| compound | case | method | remark | Bader charge on Rh for defect charge state q = 0 [e] |
|---|---|---|---|---|
| CuAu-I Ga₀.₅Al₀.₅As | rhodium replacing aluminum (RhAl), chemically ordered alloy | r²SCAN | this charge state isn't settled | -0.03 |